We ran DFT (PBE) on Zn_Al in wurtzite AlAs (1 out of 18) (remark: doubtful) and found that its substitution energy is 1.17 eV.

We ran DFT (PBEsol) on the (110) face of hieratite (K2SiF6) (8.6 Å thick) and found that its mean NN distance is 1.940 angstrom, its height difference between the highest and lowest nuclei in the film is 7.955 angstrom and its shortest interatomic distance is 1.683 angstrom.

When Zn3SeTe2 (P3m1) is calculated with PET-MAD-S 1.6 (machine-learned potential) (remark: without LO-TO splitting), the maximum zone-center phonon frequency (no LO-TO splitting) is 214 1/cm.

When WSSe (Pm) is calculated with PBE+D3(BJ), the average interlayer distance d is 6.246 angstrom.

When geikielite (MgTiO3) (R-3) is calculated with DFT (PBEsol), the average electronic part of the relative permittivity is 4.744, the static refractive index n(0) averaged over directions is 2.178 and the extraordinary minus ordinary refractive index is -0.301. When it is measured, the refractive index is 2.19 (geikielite (hexagonal), mean index).

We ran DFT (PBE) on the (101) ThCr2Si2-type BaRu2As2 surface (I4/mmm) (7.9 Å thick) and found that its DOS near E_F (about ±0.2 eV) is 0.933 states/eV per atom.

When Sn_Sb (next to 3 Al and 1 In) in InAlSb2 (R3m) (1 out of 14) is calculated with PBE+D3, the calculated maximum gap around the Fermi energy is 0.484 eV and the calculated energy gap between occupied and unoccupied states is 0.000 eV.

When a 2D sheet of TaPtS3Se is calculated with DFT (PBE), the DOS near E_F (about ±0.4 eV) is 0.479 states/eV per atom.

When Hg substituting for Na in rock-salt NaF (Fm-3m) (1 in 16) is calculated with vdW-DF2 (remark: doubtful: a missing or small moment may come from starting with too little spin, or none), the calculated maximum gap around the Fermi energy is 3.237 eV and the calculated energy gap between occupied and unoccupied states is 0.000 eV. Experiment gives undoped NaF (Fm-3m) a band gap of 11.5 eV (approximate value).

When neutral v_C in zeta-Fe2N-type W2C (W-rich limit, 24-atom supercell) is calculated with PET-MAD-S 1.6 (machine-learned potential), the formation energy E_f is 0.70 eV.

When In_Sn in a sheet of SnO (25% In-doped) is calculated with DFT (PBEsol), the work function Φ is 4.61 eV.

When GaIn2P2As (Cm) is calculated with PBE+D3(BJ), the calculated band-gap energy is 0.39 eV.

We ran DFT (LDA) on neutral v_O in tetragonal GeO2 (O-rich limit, 24-atom supercell) (remark: doubtful: it includes the strain energy of another functional's geometry) and found that its formation energy E_f is 5.05 eV.

When N_Ge in Si4GeC3 (P-43m) (25% N-doped) is calculated with DFT (PBE), the DOS near E_F (about ±0.4 eV) is 0.049 states/eV per atom.

We ran DFT (PBE) on neutral v_S in a sheet of TaS2 (with +4% equibiaxial in-plane strain applied to a 36-atom cell) and found that its separation of the outermost nuclei along the surface normal is 3.128 angstrom, its mean radial displacement of the defect's first coordination shell (positive outward) is 0.364 angstrom and its largest host-atom relaxation distance is 1.469 angstrom.

When Mn substituting for Ni in B33 ZrNi (Cmcm) (12.5% Mn) is calculated with DFT (PBEsol), the DOS near E_F (about ±0.4 eV) is 0.846 states/eV per atom.